Calculated properties

pristine m-HfO2(001), ordered monolayer of the thiol C18H38S (R-SH → RS* + H*, R = octadecyl, H* on a surface anion) / r2SCAN+rVV10 on rev-vdW-DF2 geometries (remark: not checked against measurements; a small difference, which magnifies errors; at one density or more, includes a rearrangement of the surface) / differential reaction energy per molecule from 2.53 to 3.79 molecules/nm² (negative = favorable) -3.4 eV
decomposition of the PO adsorbate to O and P adatoms on mixed Co/Si-terminated CoSi(100) / harmonic transition-state theory on rev-vdW-DF2 (remark: this method missed its lab check on barriers) / log10 of the forward rate constant in s⁻¹ at 200 °C 10.5 / log10 of the forward rate constant in s⁻¹ at 300 °C 10.9 / log10 of the forward rate constant in s⁻¹ at 400 °C 11.2 / lg(k_rev/s⁻¹) at 300 °C, site-normalised, unit coverages 8.9
7 at.% F-doped silica glass (SiOF) modeled as Si36F8O68, one H2O molecule, static geometry at the minimum-energy site of one simulation cell, centre 2.64 Å from the closest atom of the guest-free glass, closest contact H···O = 1.91 Å / r2SCAN+rVV10 (remark: the glass is a bond-switching model) / highest harmonic normal-mode frequency of the gas species with the glass network fixed 3830 cm⁻¹ / 2nd highest harmonic eigenfrequency of the guest with the glass immobilised 3710 cm⁻¹ / rigid-host harmonic frequency ω of guest mode 3 (in descending order of frequency) 1610 cm⁻¹ / harmonic vibrational frequency of the guest's 4th highest mode with the glass atoms frozen 540 cm⁻¹ / harmonic vibrational frequency of the guest's 5th highest mode with the glass atoms frozen 390 cm⁻¹ / harmonic vibrational frequency of the guest's 6th highest mode with the glass atoms frozen 370 cm⁻¹
second transition state in the aqueous cleavage of the Si-N bond of Si(NH2)3-NHSi(NH2)3 (a cluster model of silicon nitride) by HF with H3O⁺, 3 further explicit waters, etchant at 1 mol/L, its parts already together, associative path; at this point: H transfer / B3LYP-D4/C-PCM / Si–N distance to the leaving group 1.732 Å / magnitude of the imaginary wavenumber 464 cm⁻¹
surface reaction CH4_ads → CH3_ads + H_ads on Ir(111) with 5.8 × 10¹⁴ cm⁻² of preadsorbed CH3C, 1.03 nm² surface supercell / harmonic transition-state theory on r2SCAN+rVV10//rev-vdW-DF2 (remark: the same calculation in rev-vdW-DF2 missed its lab check on clean surfaces' barriers) / log10 of the forward rate constant in s⁻¹ at 200 °C 3.0 / log10 of the forward rate constant in s⁻¹ at 300 °C 4.4 / log10 of the forward rate constant in s⁻¹ at 400 °C 5.4 / lg(k_rev/s⁻¹) at 300 °C, site-normalised, unit coverages 6.0 / base-10 logarithm of the reaction probability per incident gas molecule at 300 °C, if not blocked by the layer -6.4
Al2O3 on In0.5Ga0.5As(110), mean line of the regular Ga atoms inside the In0.5Ga0.5As in a stack / PBEsol ΔSCF on HSE06 geometries (remark: one small model of the interface; the alloy is an ordered stand-in) / EB(Ga 2p, solid, from In0.5Ga0.5As VBM) − EB(Ga 2p, GaCl3 gas, from E_vac) -9.06 eV
A-type lanthanum sesquioxide, complex of a F substitutional on O and an Al substitutional on La, ground-state structure at each charge state q / r2SCAN meta-GGA (remark: the supercell may bias an open shell's anisotropy; unreliable, as a carrier is only weakly bound; not checked against measurements) / dE_f/dε for biaxial strain in the (001) plane, tension positive, q = 0 159 meV/% / strain sensitivity of the defect formation energy under [100] uniaxial tensile stress, signed minimum over orientations (q = 0) 7 meV/% / strain derivative of the defect formation energy for uniaxial stress along [100] (tensile strain positive), charge state 0, maximum over defect orientations 50 meV/%
a-Ta2O5 with an OH site density of 4.7 sites/nm², reaction Hf(NMe2)4 → Hf(NMe2)3* + NMe2* (Hf(NMe2)4 = tetrakis(dimethylamido)hafnium), surface cell area 1.27 nm², p = 10 Pa / transition-state theory on optB88-vdW//r2SCAN+rVV10 (remark: r2SCAN+rVV10 missed its lab check on sticking probabilities; crowded by its periodic images; one patch of a glass that a learned potential made; the product can fall back, so it assumes a further step that takes 1 s; the slab has a lower form; with estimated vibrations) / lg(r_net / s⁻¹) per site, competing pathways excluded, T = 150 °C -2.2 / lg(r_net / s⁻¹) per site, competing pathways excluded, T = 250 °C -2.0 / lg(r_net / s⁻¹) per site, competing pathways excluded, T = 350 °C -4.2 / lg(r_net / s⁻¹) per site, competing pathways excluded, T = 450 °C -6.4
low quartz (silicon(IV) oxide), complex of a P substitutional on Si and a Hf substitutional on Si, charge +1, atom: Hf with 4 O at 1.90 to 2.00 Å, part of the defect / r2SCAN ΔSCF (remark: such values missed their lab check, which had only other elements; the frozen core may make Hf's shifts 10 to 20% too large) / Hf 4f core-level shift with respect to Hf_Si in the 0 charge state 1.24 eV / initial-state contribution to the Hf 4f core-level shift relative to substitutional Hf on the Si site in charge state 0 1.25 eV / core-hole screening contribution to the Hf 4f binding-energy shift with respect to substitutional Hf_Si with charge 0 -0.01 eV
[ReO2F3(HF)](aq), distorted octahedral, S = 0 / B3LYP-D4/C-PCM with no outer waters / highest harmonic frequency 3808 cm⁻¹
gaseous CH2NH2, name: aminomethyl radical / ωB97M-V//ωB97X-D3(BJ) / energy of the optimised cation relative to the vertically ionised molecule -0.88 eV
free-standing (110) film of 7 cation layers cut from zinc blende (F-43m) GaN, clean slab, indexed to a 4.5 × 4.5 × 4.5 Å bulk cell / HSE06 on r2SCAN+rVV10 geometries (remark: this method missed its lab check; the k-mesh can miss a band edge) / mean bulk-based ionization potential (IP) of the top and bottom surfaces 6.58 eV